First-principles data

r2SCAN gives Ti4Au4C3 (R-3m, #166) a B_0 of 178 GPa.

the study of doping limits (r²SCAN, against HSE06's band edges) gives ordered Ge0.75Si0.25 (P3m1, #156) a p-type pinning level E_pin − E_VBM of -1.68 eV and an n-type doping limit below the CBM of -0.63 eV.

r2SCAN predicts that the (112) surface of ZrGaAlGe (I-4m2) has an E_vac − E_F of 4.18 eV.

PBEsol gives Th3SiC (Cmcm, #63) a modulus of rigidity of 43 GPa and a Young's modulus (Y) of 111 GPa.

derived from HSE06, and from the study of self-trapping (r²SCAN+rVV10, with the carrier's self-interaction removed), with any spin-orbit correction gives Na2TeO3 (sodium tellurite) (P21/c, #14) a theoretical band gap (including any spin-orbit correction) minus the self-trapped hole level depth of 3.09 eV.

In the lab, MgMoO4 (C2/m) shows a formation enthalpy of -329.9 kcal/mol, or -2.384 eV/atom (298 K). the RPA on formation and cohesion (on r²SCAN's orbitals) predicts that MgMoO4 (magnesium molybdate) (P-1, #2) has a formation energy E_f at the RPA level of -2.37 eV per atom and a RPA cohesive energy of 5.29 eV per atom.

r2SCAN predicts that LiTa3S6 (P6322, #182) has a theoretical bandgap energy of 0.00 eV.

r²SCAN+rVV10 gives LiSbSe2 (Fd-3m, #227) a cell volume per atom of 22.9 Å3/atom.

r2SCAN gives SrBeSbH (P3m1) (elements: metals) (remark: another defect is cheaper) a lowest energy change on exchanging the positions of two dissimilar atoms of 4.49 eV.

r²SCAN+U gives CuNiVO4 (Imma, #74) a B_0 of 166 GPa.

In the lab, GaAs (F-43m) shows a formation enthalpy of -71 kJ/mol (298 K). r2SCAN gives GaAs (gallium arsenide) (P42/mnm, #136) a heat of formation of -0.37 eV per atom.

r2SCAN gives Ir3PtGaGe3 (Pm) a cell volume per atom of 15.9 Å3/atom.

HSE06 gives FeMoO4 (iron(II) molybdate) (P-43m, #215) a cell volume per atom of 13.5 Å3/atom.

r²SCAN+rVV10 gives the (20-25) surface of AgAu3Bi2 (R-3m) an E_vac − E_F of 4.50 eV.

r2SCAN predicts that Ca7Ag24PdF48 (Cm, #8) (remark: the magnetic order is undecided) has a magnetic moment of 0.10 μ_B/atom.

an optimally tuned hybrid (PBE-based) predicts that YHO (yttrium hydride oxide) (Pnma, #62) has a tuned short-range Fock exchange fraction α of 37.8 % and a Wannier function spread (tuning orbital) of 1.61 Å².

RPBE gives SmNi3Ge3 (116) (I4/mmm, #139) an adsorption energy of intact CO2 (RPBE) of -0.49 eV.

Measurements on AlAs (F-43m) find an electronic permittivity of 8.16 (300 K). r2SCAN gives AlAs (aluminum arsenide) a r2SCAN electronic dielectric constant of 8.20.

r2SCAN gives Nb2Pb2C (P-3m1, #164) a cell volume per atom of 20.6 Å3/atom.

r2SCAN predicts that BaCa3La6Sc4Mg6Ge10H6 (P4mm, #99) has a modulus of rigidity of 40 GPa and a Young's modulus (Y) of 97 GPa.

rev-vdW-DF2 predicts that Pm4C2O (R-3m, #166) (remark: 4f moments left out) has a magnetic moment of 0.00 μ_B/atom.

r2SCAN gives Y3BO6 (yttrium oxyborate) (Pnma, #62) a heat of formation of -3.53 eV per atom.

a hydrogen-like model (on r²SCAN+rVV10's band mass) gives the Li_{Mg} defect in B8 magnesium telluride (remark: a hydrogen-like estimate) a distance of the deepest charge transition level from the closer band edge of 0.02 eV and an E_A − E_V of the dopant of 0.02 eV.

r2SCAN predicts that RbNaY2O4 (P63/mmc, #194) has a theoretical density of 4.73 g cm⁻³ and a cohesive energy (E_coh) of 5.68 eV per atom.